Task: estimate the r2SCAN meta-GGA result for Y2Mg3P4 in #10.
Answer: mass per unit volume 3.25 g/cm³, E_hull (compound itself excluded from the hull) 60 meV/atom and energy of cohesion 4.22 eV atom⁻¹

Q: What does r2SCAN+rVV10 give for RbLiHfTeO6(2-1-13) surface in #146 (remark: may be polar)?
A: The surface formation energy is 1.27 J/m2.

Q: What does r2SCAN+rVV10 give for K4Mg2OsTaO6F6 in #129?
A: The total magnetic moment per atom is 0.00 μB/atom.

Task: estimate the r2SCAN+U result for NaMo4O12 in I-42m.
Answer: total magnetic moment per atom 0.00 μB/atom

Q: What does r2SCAN meta-GGA give for CuNiF8 in Imm2?
A: The maximum magnetic moment on an individual atom is 0.80 Bohr magnetons, the magnetization is 0.00 T and the E(lowest non-FM order) − E(FM) is -4 meV per magnetic atom.

Q: What does r2SCAN+U give for SrTiO2 in I4/mmm?
A: The maximum magnetic moment on an individual atom is 0.73 Bohr magnetons, the magnetization is 0.00 T and the magnitude of the spin polarisation of the Fermi-level density of states is 0.00 %.

Task: estimate the r2SCAN meta-GGA result for MnNiAl2 in #123.
Answer: E_form -0.49 eV atom⁻¹

Task: estimate the r2SCAN+U result for MgCo2O3 in #139.
Answer: E_form -1.84 eV atom⁻¹

Q: What does r2SCAN meta-GGA give for ZnV4S8 in F-43m?
A: The incompressibility is 77 GPa.

Q: What does r2SCAN meta-GGA give for Fe2Al2Si3 in #77?
A: The average volume per atom is 14.2 Å³/atom.

Q: What does r2SCAN meta-GGA give for B4O3N2 in Fdd2?
A: The E_form is -1.99 eV atom⁻¹.

Task: estimate the r2SCAN+rVV10 result for GaGeF7 in #74.
Answer: mass per unit volume 4.05 g/cm³, E_hull (compound itself excluded from the hull) 1 meV/atom and energy of cohesion 4.22 eV atom⁻¹

Task: estimate the r2SCAN meta-GGA result for In7Si in #225.
Answer: total magnetic moment per atom 0.00 μB/atom

Q: What does HSE06 hybrid DFT give for Co2SiO4 in #122?
A: The E_form is -2.13 eV atom⁻¹.
As measured, Co2SiO4 (olivine, Pnma) has a formation enthalpy of -1406.7 kJ/mol (298.15 K).

Q: What does PBEsol+DMFT at 600 K give for BaSrRuNbO6 in #70 (double counting: following, bands: pbesol, kelvin: 600)?
A: The magnetic-ion share of the DMFT DOS at the gap edge where that share is smaller (0 if gapless or if a wide band sets the gap) is 0.00 %.

Task: estimate the HSE06 with spin-orbit coupling result for K2P in #166.
Answer: calculated band gap 0.68 eV

Q: What does r2SCAN meta-GGA give for Y2AgV9S18 in #12?
A: The mass per unit volume is 3.73 g/cm³, the E_hull (compound itself excluded from the hull) is 47 meV/atom, the energy of cohesion is 4.84 eV atom⁻¹ and the Fermi-level density of states is 0.12 per eV per atom.

Task: estimate the r2SCAN meta-GGA result for Sr2ZnSiS5 in #4.
Answer: E_form -1.55 eV atom⁻¹

Q: What does r2SCAN+U give for Ba3Mo2O7 in #139?
A: The total magnetic moment per atom is 0.00 μB/atom.

Task: estimate the r2SCAN meta-GGA result for Co3Ge in #71.
Answer: E_form 0.03 eV atom⁻¹

Q: What does r2SCAN+U give for La14Cr14O39 in #5?
A: The incompressibility is 168 GPa.

Task: estimate the r2SCAN+rVV10 result for YTaF8 in #4.
Answer: average volume per atom 16.5 Å³/atom

Q: What does r2SCAN+U give for Fe12V5O26(PO4) in #5?
A: The average volume per atom is 12.1 Å³/atom.

Task: estimate the r2SCAN+U fit to orders, Monte Carlo result for rutile MnF2.
Answer: antiferromagnetic ordering temperature T_N by total-energy mapping 59 K
Experimentally, it has a Néel temperature of 66.5 K (heat capacity).

Q: What does r2SCAN meta-GGA give for V8WGe(112) surface in #88?
A: The surface formation energy is 2.75 J/m2.

Task: estimate the r2SCAN meta-GGA result for hexagonal OsB.
Answer: total magnetic moment per atom 0.00 μB/atom

Q: What does r2SCAN meta-GGA give for Fe4N in Cmce?
A: The mass per unit volume is 7.23 g/cm³, the E_hull (compound itself excluded from the hull) is 35 meV/atom, the energy of cohesion is 4.74 eV atom⁻¹ and the Fermi-level density of states is 0.46 per eV per atom.
When Fe4N (roaldite, γ', Pm-3m) is measured, the density is 7.21 g/cm³.

Task: estimate the r2SCAN meta-GGA result for VCoB4 in #10.
Answer: total magnetic moment per atom 0.00 μB/atom

Q: What does r2SCAN+rVV10 give for MgCoTe3 in #4 (remark: the magnetic order is undecided)?
A: The maximum magnetic moment on an individual atom is 1.44 Bohr magnetons, the magnetization is 0.09 T, the magnitude of the spin polarisation of the Fermi-level density of states is 100 % and the E(lowest non-FM order) − E(FM) is 0.0 meV per magnetic atom.

Q: What does r2SCAN+rVV10 give for CoHf2Se6 in P-3m1 (remark: the magnetic order is undecided)?
A: The maximum magnetic moment on an individual atom is 0.14 Bohr magnetons, the magnetization is 0.01 T, the magnitude of the spin polarisation of the Fermi-level density of states is 6 % and the E(lowest non-FM order) − E(FM) is 0.0 meV per magnetic atom.

Q: What does r2SCAN+rVV10 give for FeTa2Te6 in C2/m?
A: The maximum magnetic moment on an individual atom is 2.77 Bohr magnetons, the magnetization is 0.00 T, the magnitude of the spin polarisation of the Fermi-level density of states is 0.00 % and the E(lowest non-FM order) − E(FM) is -56 meV per magnetic atom.

Task: estimate the r2SCAN meta-GGA result for LiBe2AlO4 in R3m.
Answer: mass per unit volume 3.23 g/cm³, E_hull (compound itself excluded from the hull) 22 meV/atom and energy of cohesion 5.97 eV atom⁻¹